DFT results

alpha-gallia, Liᵢ center by HSE06 (remark: a lower state may be missing; this method missed its lab check) → highest stable charge 1 e, lowest stable charge 0.00 e
ordered Hf₀.₅Zr₀.₅O₂ (space group Cmmm, no. 65), Y_{Zr} center by r2SCAN with HSE06 band edges (remark: a further charge may be stable; this method missed its lab check) → highest stable charge 0.00 e, lowest stable charge -1 e
zinc-blende InAs (space group F-43m), Hf on In's site by DD-RSH-CAM (remark: a further charge may be stable; this method missed its lab check) → highest stable charge 1 e, lowest stable charge 0.00 e
t-zirconium oxide, Coᵢ center by DD-RSH-CAM (remark: a lower state may be missing; a further charge may be stable; the carriers may be the host's own; a charge may not be stable; this method missed its lab check) → highest stable charge 7 e
zinc-blende ZnSe (space group F-43m), interstitial Si by DD-RSH-CAM (remark: a lower state may be missing; the guest may have taken a host atom's site; this method missed its lab check) → highest stable charge 4 e
α-AlF3 (space group R-3c), interstitial Cr by HSE06 (remark: a lower state may be missing; the guest may have taken a host atom's site; this method missed its lab check) → highest stable charge 3 e
zinc blende Ge₀.₅Si₀.₅, Rh_{Ge} center by HSE06 → highest stable charge 1 e, lowest stable charge -1 e
arsenic(III) selenide (As₂Se₃) (space group C2/m, no. 12), Ge_{As} center, 4i lattice site, nearest-neighbour shell of 6 Se atoms, mean separation 2.68 Å by HSE06 (remark: a further charge may be stable; this method missed its lab check) → highest stable charge 1 e, lowest stable charge -1 e